- hafnium iron silicide Hf<sub>6</sub>FeSi<sub>2</sub> in P-62m: DFT (r2SCAN) avg. Bader vol. (Hf) 16.6 Å³, avg. Bader vol. (Fe) 20.6 Å³, avg. Bader vol. (Si) 24.0 Å³
- Zn<sub>4</sub>Si<sub>2</sub>O<sub>7</sub>(OH)<sub>2</sub>·H<sub>2</sub>O in Imm2: DFT (r2SCAN) electric field gradient V<sub>zz</sub> at Zn -2.27 ×10²¹ V/m², EFG asymmetry parameter η at the Zn site 0.47, unsigned quadrupole coupling constant (QCC) of Zn 6.70 MHz, frequency of the uppermost Zn NQR line 1.93 MHz, electric field gradient V<sub>zz</sub> at Si 1.37 ×10²¹ V/m², EFG asymmetry parameter η at the Si site 0.01
- Y<sub>2</sub>NiZn<sub>16</sub> intermetallic in R3m: DFT (r2SCAN) Drude plasma energy ħΩ_p 3.49 eV, root mean square (RMS) electron velocity on the Fermi surface 4.37 ×10⁵ m/s, bulk resistivity × electron mean free path 19.4 ×10⁻¹⁶ Ω m², minimum plasma frequency 3.32 eV, largest principal plasma frequency 3.82 eV, ρ × λ (best axis) 16.7 ×10⁻¹⁶ Ω m²
- barium zirconium hydride Ba<sub>2</sub>ZrH<sub>8</sub> in Pnma: DFT (r2SCAN) electron effective mass m<sub>n</sub>* (density of states) 3.3 mₑ, N<sub>c</sub> at 300 K 1.5e+20 cm⁻³, ΔE to next CB 0.00 eV, hole effective mass 2.5 mₑ, valence band DOS mass 5.2 mₑ, effective valence band density of states (300 K) 3e+20 cm⁻³
- YbTiSbO<sub>6</sub> in P312: DFT (r2SCAN) saturation magnetic polarisation J<sub>s</sub> 0.11 T
- sodium gallium rhodium oxide Na<sub>2</sub>GaRhO<sub>4</sub> in P2/m: r2SCAN shifted to the HSE06 gap n(589 nm, E ⊥ ab) 1.93, n (E ∥ a, λ = 589 nm) 2.14, refractive index n<sub>b</sub> at 589 nm 2.14
- C<sub>14</sub>H<sub>8</sub>Cl<sub>4</sub>N<sub>2</sub>OS in P-1: r2SCAN+rVV10 electric field gradient V<sub>zz</sub> at O 16.9 ×10²¹ V/m², EFG asymmetry parameter η at the O site 0.64, unsigned quadrupole coupling constant (QCC) of O 10.5 MHz, frequency of the uppermost O NQR line 2.94 MHz, electric field gradient V<sub>zz</sub> at S -17.6 ×10²¹ V/m², EFG asymmetry parameter η at the S site 0.14
- GdPdTl intermetallic in P-62m: DFT (r2SCAN) ratio of absorption cross-section to particle volume for a small sphere suspended in water at wavelengths of 400 to 700 nm 16 μm²/μm³, ratio of absorption cross-section to particle volume for a small sphere suspended in water at wavelengths of 700 to 1350 nm 5.5 μm²/μm³
- Cs2LiTaSe4 in Fddd: r2SCAN+rVV10 mean Bader charge on cesium atoms 0.81 e, mean Bader charge on lithium atoms 0.87 e, mean Bader charge on tantalum atoms 1.79 e, mean Bader charge on selenium atoms -1.07 e
- MgRh2 in Cm: DFT (r2SCAN) 450 nm reflectance 66 %, 550 nm reflectance 68 %, 633 nm reflectance 69 %, 650 nm reflectance 69 %
- potassium barium gallium fluoride KBa<sub>2</sub>Ga<sub>2</sub>F<sub>11</sub> in I4/mmm: DFT (r2SCAN) m<sub>e</sub>* (∥ ab) 0.61 mₑ, electron effective mass along c 0.57 mₑ
- rubidium sodium yttrium chloride Rb<sub>2</sub>NaYCl<sub>6</sub> in P2<sub>1</sub>/c: r2SCAN+rVV10 electron effective mass m<sub>n</sub>* (density of states) 5.1 mₑ, N<sub>c</sub> at 300 K 2.9e+20 cm⁻³, ΔE to next CB 0.00 eV, hole effective mass 5.6 mₑ, valence band DOS mass 10 mₑ, effective valence band density of states (300 K) 8.5e+20 cm⁻³